First-principles data

| formula | space group | system | functional | remark | result |
|---|---|---|---|---|---|
| TiTaGe₂Si₂ | C2, No. 5 | - | GGA-PBEsol | - | density of states within about 0.2 eV of the Fermi energy 0.291 states/eV per atom |
| ordered Sn₁.₅Ge₁.₅N₄ | Pm, No. 6 | In replacing Sn (InSn) (site 2 of 3), 1 of 6 replaced | LDA | - | substitution energy 1.55 eV |
| In4SbP3 | P-43m | - | LDA | doubtful | Voigt–Reuss–Hill shear modulus 25.03 GPa; Young's modulus (Voigt–Reuss–Hill average) 66.29 GPa; maximum zone-centre phonon frequency ω_max of the modelled cell 302.9 1/cm; Poisson's ratio from the Hill-averaged bulk and shear moduli 0.324; empirical-model Hv 3.780 GPa; longitudinal acoustic velocity (polycrystalline average) 4.299 km s⁻¹ |
| delafossite PdCoO₂ | - | (112̄0) facet, 5.6 Å thin film | LDA | doubtful: it includes the strain energy of another functional's geometry | surface energy γ 1.97 J/m^2 |